Calculations on Si substituting for Hf next to Si substituting for Hf (SiHf–SiHf) in o-hafnium(IV) oxide (space group Pca21) (charge +1, spin 1/2, about C1 symmetry, nucleus: Hf with 7 O at 2.04 to 2.32 Å, 2.32 Å from the atom with the most spin) with HSE06 (remark: a lower, rearranged state exists; the electron may be partly the host's own; the isotropic part lacks core polarization) yield a Hf-177 isotropic HFCC of -10.6 MHz and an axial part (A∥ − A_iso)/2 of the ¹⁷⁷Hf hyperfine tensor of -0.51 MHz.

Calculations on Al substituting for Si next to Al substituting for Si (AlSi–AlSi) in tetragonal hafnium(IV) silicate (space group I41/amd) (charge -1, spin 1/2, about Cs symmetry, nucleus: Hf with 8 O at 2.09 to 2.33 Å, 2.33 Å from the atom with the most spin) with HSE06 (remark: this charge is never the stable one; the isotropic part lacks core polarization) yield a Hf-177 isotropic HFCC of -10.6 MHz and an axial part (A∥ − A_iso)/2 of the ¹⁷⁷Hf hyperfine tensor of -0.51 MHz.

With HSE06, we obtain for Y substituting for Zr next to an O vacancy (YZr–VO) in ordered Hf0.5Zr0.5O2 (space group Pc) (polar orthorhombic phase, Hf and Zr in alternate (001) planes, charge +2, spin 1/2, on the O site with 1 Hf and 2 Zr at a mean 2.11 Å, about C1 symmetry, nucleus: Hf with 7 O at 2.07 to 2.24 Å, 2.11 Å from the atom with the most spin) (remark: the isotropic part lacks core polarization) a Hf-177 isotropic HFCC of -15.9 MHz and an axial part (A∥ − A_iso)/2 of the ¹⁷⁷Hf hyperfine tensor of -0.39 MHz.